At the DFT (PBEsol) level, Mn3Fe3Co2Ni2 (P4mm) (-0.75% biaxial strain in the (001) plane) (remark: doubtful) shows an ε$_{zz}$ (z normal to the (001) plane) of 0.627 %.